Simulation summary

DFT (r2SCAN) predicts that Sn$_{6}$TiO$_{8}$ (F$\bar{4}$3m, no. 216) has a shear modulus of 17 GPa and a Young's modulus of 44 GPa. r2SCAN+U predicts that CuLiO$_{2}$ (C2/m, no. 12) (temperature: 300) has a lattice thermal conductivity in its best direction at 300 K by the Boltzmann equation in r2SCAN+U of 33.09 W/(m K), a mean lattice thermal conductivity with one isotope of each element at 300 K by the Boltzmann equation in r2SCAN+U of 15.67 W/(m K), a share of the heat-carrying phonons' scattering that is by four-phonon collisions at 300 K by the Boltzmann equation in r2SCAN+U of 15.3 %, a free path beyond which half of the heat is carried at 300 K by the Boltzmann equation in r2SCAN+U of 15.5 nm, a lattice thermal conductivity along a at 300 K by the Boltzmann equation in r2SCAN+U of 6.10 W/(m K) and a lattice thermal conductivity along b at 300 K by the Boltzmann equation in r2SCAN+U of 33.09 W/(m K). hybrid DFT (HSE06) predicts that VS$_{2}$ (vanadium(IV) sulfide) (I$\bar{4}$2d, no. 122) has a computed least direct gap of 1.00 eV. r2SCAN+U gives inverse trirutile WCr$_{2}$O$_{6}$(110) a surface energy of 1.28 J/m2. r2SCAN+U gives perovskite manganese metastannate(110) (Pnma, no. 62) a surface energy of 1.28 J/m2. DFT (r2SCAN) gives Cu2GaBS4 (I-4) a lattice thermal conductivity along a at 300 K by the Boltzmann equation in r2SCAN of 6.73 W/(m K), a lattice thermal conductivity along b at 300 K by the Boltzmann equation in r2SCAN of 6.73 W/(m K), a lattice thermal conductivity along c at 300 K by the Boltzmann equation in r2SCAN of 7.14 W/(m K), a free path beyond which half of the heat is carried at 300 K by the Boltzmann equation in r2SCAN of 122.4 nm, a mean lattice thermal conductivity with one isotope of each element at 300 K by the Boltzmann equation in r2SCAN of 6.95 W/(m K) and a share of the heat-carrying phonons' scattering that is by four-phonon collisions at 300 K by the Boltzmann equation in r2SCAN of 9.5 %. r2SCAN+rVV10, with HSE06's ε∞ predicts that Mg4MnTe4S (I-4) has a static dielectric constant of 7.4. r2SCAN with the gap of HSE06, with independent particles gives TiHfZn$_{2}$N$_{4}$ (Pmn2$_{1}$, no. 31) a film's extinction coefficient k at 532 nm of 0.00 and a film's refractive index n at 532 nm of 2.61. MPB, on r2SCAN with the gap of HSE06 predicts that Be$_{4}$ZnMgN$_{4}$ (P$\bar{3}$m1, no. 164) (gap: HSE06) has a shortest wavelength at which a waveguide's dispersion is anomalous of 521 nm. rev-vdW-DF2 predicts that Bi$_{7}$Te$_{10}$I (P3m1, no. 156) has a computed band gap of 0.37 eV. DFT (r2SCAN) predicts that the (331) surface plane of UB$_{12}$ (uranium dodecaboride) (Fm$\bar{3}$m, no. 225) has a surface energy of 3.35 J/m2. Boltzmann equation in r2SCAN predicts that BeZnO$_{2}$ (I$\bar{4}$2d, no. 122) (temperature: 300) has a mean lattice thermal conductivity in r2SCAN at 300 K of 26.7 W/(m K), a lattice thermal conductivity in its worst direction at 300 K by the Boltzmann equation in r2SCAN of 23.47 W/(m K), a ratio of the best direction's lattice thermal conductivity to the worst's at 300 K by the Boltzmann equation in r2SCAN of 1.20, a mean width of the phonons, as a share of their frequency, at 300 K by the Boltzmann equation in r2SCAN of 0.89 % and a share of the lattice thermal conductivity that is tunnelling between modes at 300 K by the Boltzmann equation in r2SCAN of 1.14 %. r2SCAN's bands fitted to HSE06's (with spin-orbit coupling) predicts that delafossite CuGaO2 (R-3m) (temperature: 600, bands: hse06, doping: 21) has a band gap of the bands used, in HSE06 with spin-orbit coupling, negative for an overlap of 2.43 eV. DFT (r2SCAN) gives Ir$_{2}$NiSr$_{2}$ (Immm, no. 71) a formation energy of -0.26 eV/atom. hybrid DFT (HSE06) predicts that PtSe (P4$_{2}$/mmc, no. 131) has a magnetic moment of 0.00 μB/atom. Boltzmann equation in PET-MAD, on a structure that the potential relaxed and DFT didn't predicts that SnMg$_{3}$GeAs$_{4}$Se (Imm2, no. 44) (temperature: 300) has a share of the lattice thermal conductivity that is tunnelling between modes at 300 K by the Boltzmann equation in a learned potential of 0.65 %, a share of the heat-carrying phonons' scattering that is by four-phonon collisions at 300 K by the Boltzmann equation in a learned potential of 11.0 %, a free path beyond which half of the heat is carried at 300 K by the Boltzmann equation in a learned potential of 85.7 nm, a lattice thermal conductivity along a at 300 K by the Boltzmann equation in a learned potential of 16.42 W/(m K), a lattice thermal conductivity along b at 300 K by the Boltzmann equation in a learned potential of 16.78 W/(m K) and a lattice thermal conductivity along c at 300 K by the Boltzmann equation in a learned potential of 8.18 W/(m K).